- monoclinic Zn₄Ag [C2/m]: HSE06 (remark: doubtful: it includes the strain energy of another functional's geometry) ΔEf 0.01 eV per atom
- trigonal GaZn₂Ca₃ [P-3m1]: PBEsol ΔEf -0.30 eV per atom
- hexagonal RuSc₆P₂ [P-62m]: r2SCAN ΔEf -0.93 eV per atom
- Ga12TeSe5S4 [P2/m]: r2SCAN (remark: doubtful: it includes the strain energy of another functional's geometry) ΔEf -0.33 eV per atom
- orthorhombic Mo₂Nb₄SiGe₃ [Amm2]: vdW-DF2 ΔEf -0.11 eV per atom
- hexagonal CuY₃Mg₃Ge₂ [P-62m]: PET-MAD-S 1.6 (machine-learned potential) ΔEf -0.66 eV per atom
- tetragonal AlMg₂NaS₄ [I-42m]: HSE06 ΔEf -1.45 eV per atom
- orthorhombic GeSi₅ [Pmn2₁]: LDA (remark: doubtful: it includes the strain energy of another functional's geometry) ΔEf 0.01 eV per atom